## AuFePd2 [P4/mmm], ferromagnetic alignment
DFT-LDA results
net magnetization: 0.87 μB per atom

## AsEuRu [P4/nmm]
rVV10 results
net magnetization: 2.44 μB per atom

## MnFe2SiGe [P2/m]
DFT (r2SCAN) results
net magnetization: 1.47 μB per atom

## InFeIr2 [Fm-3m], on the lattice of MgFeIr2
SOGGA results
net magnetization: 1.05 μB per atom

## CrPd2O6 [C2/m], spins alternating (010) planes
r2SCAN+rVV10 results
net magnetization: 0.00 μB per atom

## MnCoGa [I4mm]
DFT (PBEsol) results
net magnetization: 1.40 μB per atom

## Cr3Au5 [Cmmm], at 6 GPa
GAM results
remark: not the ground state
net magnetization: 1.61 μB per atom

## Ni5CoPd3Pt [Pmm2]
hybrid DFT (HSE06) results
remark: doubtful: the cell isn't fully relaxed
net magnetization: 0.86 μB per atom

## F6NiSr2 [Cmce]
DFT (PBEsol) results
net magnetization: 0.22 μB per atom

## PrNiSi [P4/nmm]
PBEsol+SOC results
net magnetization: 0.78 μB per atom

## CaNiO2 [P4/mmm]
DFT (PBEsol) results
net magnetization: 0.00 μB per atom

## Fe5Si [P-3m1]
DFT (r2SCAN) results
net magnetization: 2.07 μB per atom

## Co2Ni2Pt3 [R3m]
BEEF-vdW results
net magnetization: 0.82 μB per atom

## CoCu4Ag4 [I4/mmm]
hybrid DFT (HSE06) results
remark: not the ground state
net magnetization: 0.22 μB per atom

## Ag2Cr3S8Ta [R-3m], ferromagnetic alignment
WC results
net magnetization: 0.64 μB per atom

## hexagonal O3Pu2
hybrid DFT (HSE06) results
net magnetization: 2.00 μB per atom

## Cr2Pd9Zr [P4/mmm]
DFT (r2SCAN) results
net magnetization: 0.54 μB per atom

## F5FeRb2 [P4/mmm], +1.5% uniaxial strain parallel to [001]
LDA+U results
net magnetization: 0.00 μB per atom

## BaEuIrZn6 [P3m1]
LDA+U results
net magnetization: 0.79 μB per atom

## CoFe2Zn [P4mm]
BLYP results
net magnetization: 1.47 μB per atom

## CoO6Pb2Pt [R-3]
DFT (PBEsol) results
net magnetization: 0.05 μB per atom

## AuMnSe4 [P2/m], ferromagnetic alignment
TM results
net magnetization: 0.34 μB per atom

## SeV [P63/mmc], +2.4% (10-10) biaxial strain
DFT-LDA results
remark: not the ground state
net magnetization: 1.35 μB per atom

## Na2Mn3Cl8 [R-3m], spins up-up-down
optB86b-vdW+U results
net magnetization: 0.38 μB per atom